First-principles data

We ran r²SCAN on ZnFe6Ge (P-6m2) and found that its normalized volume derivative of the magnetic moment, (V/M)(dM/dV) is 0.70 and its bulk modulus under hydrostatic loading is 144 GPa. When ZnV4C2Sb (P-6m2) is calculated with r²SCAN, the normalized volume derivative of the magnetic moment, (V/M)(dM/dV) is 4.76 and the bulk modulus under hydrostatic loading is 152 GPa. When AlBa3S5 (I4/mcm) is calculated with r2SCAN+rVV10, the normalized volume derivative of the magnetic moment, (V/M)(dM/dV) is 0.08 and the bulk modulus under hydrostatic loading is 44.0 GPa. When TiTa6Nb (Amm2) is calculated with r²SCAN, the normalized volume derivative of the magnetic moment, (V/M)(dM/dV) is 13.5 and the bulk modulus under hydrostatic loading is 174 GPa.